{"compound": "TiGeSi2O8", "space_group": "C2", "method": "r2SCAN", "formation energy from the elements [eV/atom]": -2.72}
{"compound": "Sn3Si5", "space_group": "P-43m", "method": "MS2", "remark": "doubtful: it includes the strain energy of another functional's geometry", "formation energy from the elements [eV/atom]": 0.19}